Computed values

| Compound | System | Functional | Remark | Quadrupole coupling C_Q of ¹¹⁵In [MHz] | Field-gradient asymmetry η |
|---|---|---|---|---|---|
| InGaZnO4 (amorphous, low density, 5.53 g/cm³) | In atom (bonded to 4 O; to 5 O without the defect; 2.42 Å from the defect) at an O vacancy (charge +2; the missing O was bonded to 1 In, 2 Ga and 1 Zn; nearest metals In at 2.4 Å, Ga at 2.5 Å, Zn at 2.5 Å, Ga at 2.7 Å and Ga at 3.3 Å) | DFT-r2SCAN | such values missed their lab check, which had only other elements; a learned potential made the glass | -294 | 0.33 |